Simulation summary

Crystal & Space group & System & Functional & Remark & Result \\
\hline
GaAlSc$_{6}$N$_{2}$ & #225 & - & HISS+SOC & - & calculated band-gap energy 0.00 eV \\
Ga$_{3}$K$_{3}$S$_{3}$Te$_{2}$Se & #157 & - & r2SCAN+D3(BJ) & - & electronic DOS in a window of about ±0.4 eV centered on the Fermi energy 0.784 states/eV per atom \\
MoZnN$_{2}$ & #186 & +3% biaxial strain in the (10-10) plane & WC & - & electronic DOS in a window of about ±0.2 eV centered on the Fermi energy 0.054 states/eV per atom \\
Co$_{2}$LaSi$_{2}$ & #69 & - & SevenNet-l3i5 (machine-learned potential) & - & highest Γ-point phonon frequency of the simulation cell 346.2 1/cm \\
In$_{2}$ZnS$_{2}$Te$_{2}$ & #1 & - & r2SCAN & - & electron band mass 0.16 m₀ \\
Ni$_{2}$Fe$_{3}$ & #12 & - & HSE06 & - & calculated band-gap energy 0.00 eV \\
Zn$_{2}$HgSe$_{3}$ & #5 & - & r2SCAN & - & electron band mass 0.16 m₀ \\
Ga2Al2TeS3Se2 & P1 & - & PBEsol & - & calculated band-gap energy 1.68 eV \\
zinc blende BeS & - & - & PBEsol & - & volume per atom 14.2 Å^3/atom \\
AlPdCaGe & #160 & - & PBEsol & - & formation energy from the elements -0.64 eV/atom \\
Al$_{2}$MoTi & #44 & - & PBEsol & - & volume per atom 15.3 Å^3/atom \\
ZnCo$_{3}$ & #187 & - & r2SCAN & - & lowest ω$_{opt}$(Γ) (< 0 if imaginary) 84.93 1/cm \\
Ga$_{3}$InTe$_{2}$Se$_{2}$ & #160 & - & rVV10 & - & lowest ω$_{opt}$(Γ) (< 0 if imaginary) 19.53 1/cm \\
Al$_{4}$CO$_{4}$ & #36 & +1% uniaxial strain along [010] & DD-RSH-CAM & - & calculated band-gap energy 6.72 eV \\
AuIr$_{2}$Ti & #123 & - & PET-OMAD-S (machine-learned potential) & without LO-TO splitting & highest-frequency Γ mode without LO–TO splitting 200 1/cm \\
Ti$_{2}$Se & #194 & - & r2SCAN+SOC & - & electronic DOS in a window of about ±0.2 eV centered on the Fermi energy 0.659 states/eV per atom \\
AlGa$_{2}$Ni$_{3}$ & #123 & - & PBEsol & - & electronic DOS in a window of about ±0.2 eV centered on the Fermi energy 0.431 states/eV per atom; free-carrier plasma energy averaged over all directions 6.821 eV; ħω_p,ab 6.971 eV; intraband plasma energy for polarisation parallel to the c axis 6.511 eV; ⟨ρλ⟩ (orientational average) 7.670 10⁻¹⁶ Ω m²; ρλ figure of merit for basal-plane transport 7.434 10⁻¹⁶ Ω m² \\
ordered ZnSe$_{0.5}$Te$_{0.5}$ & #156 & - & r2SCAN+rVV10+SOC & - & hole effective mass (harmonic mean over directions) 0.245 m₀ \\
Nb$_{2}$LuYO$_{8}$ & #5 & - & RS-DDH & - & calculated band-gap energy 5.82 eV \\
Au$_{2}$AgTeSe$_{3}$Br & #8 & - & LDA & - & volume per atom 24.7 Å^3/atom \\
Pt$_{3}$RhIr$_{2}$Ti$_{2}$ & #69 & - & PET-MAD-S 1.6 (machine-learned potential) & - & transverse sound velocity v$_{t}$ of the polycrystalline aggregate 3.045 km/s; elastic-constant Debye temperature T$_{D}$ 411.8 K \\
NaRb$_{2}$P & #194 & +1.5% biaxial strain in the (0001) plane, other dimensions held & PBEsol & - & elastic strain energy 1.717 meV/atom; average of the two in-plane principal stresses (tension taken as positive) 0.622 GPa \\
L12 Pt3Ag & Pm-3m & +1% uniaxial strain along [110] & PBEsol & - & ⟨v$_{F}$⟩ 4.292 10⁵ m/s; elastic strain energy 0.850 meV/atom; applied uniaxial stress (σ > 0 for tension) 1.756 GPa \\
Ir$_{5}$Co$_{3}$Nb$_{4}$ & #10 & - & PBEsol & - & volume per atom 14.4 Å^3/atom \\
GeSi4C & Cm & - & LDA & - & transverse sound velocity v$_{t}$ of the polycrystalline aggregate 4.874 km/s; elastic-constant Debye temperature T$_{D}$ 634.6 K \\
Al$_{2}$GaNiRh$_{2}$Ti$_{3}$ & #38 & - & LDA & - & calculated band-gap energy 0.00 eV \\
CaHOF & #160 & +1.6% biaxial strain in the (0001) plane & r2SCAN & - & static k value 5.4 \\
SnSc$_{2}$Si$_{3}$O$_{11}$ & #1 & - & rVV10 & - & G$_{VRH}$ 27.81 GPa; E$_{VRH}$ 69.61 GPa; Voigt-Reuss-Hill Poisson ratio ν$_{VRH}$ 0.252 \\
HgIn2Se2Te2 & C2 & - & PET-OMat-S (machine-learned potential) & without LO-TO splitting & highest-frequency Γ mode without LO–TO splitting 187 1/cm \\
YTeF & #186 & - & PBEsol & - & lowest ω$_{opt}$(Γ) (< 0 if imaginary) 28.88 1/cm; ⟨ε$_{∞}$⟩ 7.037; long-wavelength index of refraction (isotropic average) 2.653 \\
PdCaAs & #187 & - & RPA@r2SCAN & - & formation energy from the elements -0.97 eV/atom \\
Ge$_{3}$HfO$_{8}$ & #12 & - & PBEsol & - & calculated smallest direct gap 1.966 eV \\